Simulation summary

1. L12 PtAu3: r²SCAN DOS within ~0.2 eV of EF 0.432 states/eV per atom
2. NbPSe(001) slab in Immm, 18.6 Å slab: PBE (remark: doubtful: it includes the strain energy of another functional's geometry) surface energy 0.93 J m⁻²
3. LiAg3(10-11) slab in P63/mmc, 10.1 Å slab: PET-MAD-S 1.6 (machine-learned potential) surface energy 0.89 J m⁻²
4. LiBi7SbInTe14 in Pm: LDA average volume per atom 31.3 Å3/atom
5. PdTe2(001) slab in Pa-3, 13.5 Å slab: r²SCAN (remark: doubtful: the k-mesh, or the interpolation on it, may be too coarse) E_vac − EF 4.64 eV
6. WC(001) slab in Cmcm, 7.4 Å slab: PBEsol surface energy 3.72 J m⁻²; vs expt.: WC (P-6m2): mean surface energy = 2.8 J/m²
7. ScGa2Al3N6 in C2/m: PBE lattice parameter along the a axis 5.152 Å, b 8.943 Å, lattice constant c 5.184 Å
8. ordered Hf0.25Zr0.75O2(001) slab in Immm, 10.4 Å slab: MACE-MPA-0 (machine-learned potential) surface energy 0.89 J m⁻²